Calculated properties

At the r2SCAN+rVV10 level, Tl3Re2NBr10 [I4/mmm] shows an energy offset ΔE to the next same-spin valence band of 0.00 eV.